## Ta<sub>4</sub>Zr (P-1, triclinic)
DFT-PBEsol results
near-Fermi-level density of states (DOS, window half-width ≈ 0.4 eV): 1.363 states/eV per atom
highest Γ-point phonon frequency of the simulation cell: 169.6 1/cm

## ScTiRh<sub>4</sub>Ge<sub>4</sub> (Cmmm, orthorhombic)
DFT-r2SCAN results
near-Fermi-level density of states (DOS, window half-width ≈ 0.4 eV): 0.551 states/eV per atom
highest Γ-point phonon frequency of the simulation cell: 333.3 1/cm
energy relative to the composition-weighted average of ScRh<sub>2</sub>Ge<sub>2</sub> and TiRh<sub>2</sub>Ge<sub>2</sub> in their I4/mmm forms: 2.009 meV/atom

## Sr<sub>2</sub>Ca<sub>2</sub>Ru<sub>4</sub>SiGe<sub>3</sub> (I4mm, tetragonal)
DFT (LDA) results
near-Fermi-level density of states (DOS, window half-width ≈ 0.4 eV): 0.452 states/eV per atom

## Sr<sub>2</sub>Bi<sub>2</sub>Se<sub>7</sub> (Imma, orthorhombic)
mTASK results
near-Fermi-level density of states (DOS, window half-width ≈ 0.4 eV): 0.264 states/eV per atom

## Pd<sub>6</sub>Au<sub>2</sub>Mg<sub>3</sub>Cd (I4mm, tetragonal), in the Pd<sub>6</sub>Au<sub>2</sub>Zn<sub>3</sub>Cd lattice
AM05 results
near-Fermi-level density of states (DOS, window half-width ≈ 0.4 eV): 0.244 states/eV per atom

## Ti<sub>3</sub>RhMnCo (I4/mmm, tetragonal)
DFT (LDA) results
near-Fermi-level density of states (DOS, window half-width ≈ 0.4 eV): 0.860 states/eV per atom
maximum site-projected spin moment: 0.000 μ_B

## Cu<sub>3</sub>Al (P4/mmm, tetragonal)
DFT (LDA) results
near-Fermi-level density of states (DOS, window half-width ≈ 0.4 eV): 0.291 states/eV per atom

## n = 3 Ruddlesden-Popper Ba<sub>4</sub>Pb<sub>3</sub>O<sub>10</sub>
DFT (LDA) results
near-Fermi-level density of states (DOS, window half-width ≈ 0.4 eV): 0.517 states/eV per atom

## Na<sub>2</sub>Pd<sub>3</sub> (C2/m, monoclinic)
DFT (LDA) results
near-Fermi-level density of states (DOS, window half-width ≈ 0.4 eV): 0.780 states/eV per atom

## Ta<sub>4</sub>ZrNbW<sub>2</sub>Co<sub>4</sub> (Amm2, orthorhombic)
r²SCAN+SOC results
near-Fermi-level density of states (DOS, window half-width ≈ 0.4 eV): 0.874 states/eV per atom

## 3R-niobium diselenide (R3m, rhombohedral)
vdW-DF2 results
near-Fermi-level density of states (DOS, window half-width ≈ 0.4 eV): 0.795 states/eV per atom

## TiVIr<sub>2</sub>O<sub>8</sub> (Immm, orthorhombic)
TM results
near-Fermi-level density of states (DOS, window half-width ≈ 0.4 eV): 0.419 states/eV per atom
spin polarization near the Fermi level: 21.82 %
maximum site-projected spin moment: 0.751 μ_B

## Zr6Ag3Al2In (Cmmm)
SG4 results
near-Fermi-level density of states (DOS, window half-width ≈ 0.4 eV): 0.746 states/eV per atom
energy relative to the composition-weighted average of Zr<sub>2</sub>AgAl and Zr<sub>2</sub>AgIn in their P4/mmm forms: 7.617 meV/atom

## Pb7Ge4Si (P3m1), on the lattice of Sn7Ge4Si
OFR2 results
near-Fermi-level density of states (DOS, window half-width ≈ 0.4 eV): 0.232 states/eV per atom

## Zr3ZnIn2 (P4/mmm)
r²SCAN+SOC results
near-Fermi-level density of states (DOS, window half-width ≈ 0.4 eV): 0.680 states/eV per atom

## HfSbBi (P4/nmm, tetragonal)
DFT-r2SCAN results
near-Fermi-level density of states (DOS, window half-width ≈ 0.4 eV): 0.307 states/eV per atom
highest Γ-point phonon frequency of the simulation cell: 165.8 1/cm

## HfTi5C6 (P-3m1)
PBEsol+SOC results
near-Fermi-level density of states (DOS, window half-width ≈ 0.4 eV): 0.165 states/eV per atom

## Co<sub>4</sub>Ni<sub>4</sub>AsP<sub>3</sub> (I4mm, tetragonal), at p = 2.5 GPa
DFT-PBEsol results
near-Fermi-level density of states (DOS, window half-width ≈ 0.4 eV): 0.388 states/eV per atom

## V<sub>9</sub>Ti<sub>2</sub>Re (Cmmm, orthorhombic), under biaxial strain of +3% in the (010) plane, other dimensions fixed
HSE03 results
near-Fermi-level density of states (DOS, window half-width ≈ 0.4 eV): 1.188 states/eV per atom

## Hf<sub>6</sub>ScInN<sub>2</sub> (Amm2, orthorhombic)
DFT-HSE06 results
near-Fermi-level density of states (DOS, window half-width ≈ 0.4 eV): 0.423 states/eV per atom
energy relative to the composition-weighted average of Hf<sub>3</sub>InN and Hf<sub>3</sub>ScN in their Cmcm forms: 19.77 meV/atom

## Ni<sub>4</sub>Mg<sub>3</sub>In<sub>5</sub> (P-43m, cubic)
SOGGA results
near-Fermi-level density of states (DOS, window half-width ≈ 0.4 eV): 0.521 states/eV per atom

## TiV<sub>3</sub>NiZn (I4/mmm, tetragonal)
DFT (LDA) results
near-Fermi-level density of states (DOS, window half-width ≈ 0.4 eV): 1.072 states/eV per atom

## SnBi<sub>4</sub>O<sub>7</sub> (P-3m1, trigonal)
LDA (VWN) results
near-Fermi-level density of states (DOS, window half-width ≈ 0.4 eV): 0.123 states/eV per atom

## Sr<sub>4</sub>NiPtCu<sub>2</sub>P<sub>4</sub> (Imm2, orthorhombic), biaxial ε<sub>∥</sub> = -2%, (001) plane
r²SCAN+SOC results
near-Fermi-level density of states (DOS, window half-width ≈ 0.4 eV): 0.322 states/eV per atom
energy difference ΔE with respect to the unstrained lattice: 7.776 meV/atom
average in-plane stress (tensile positive): -3.139 GPa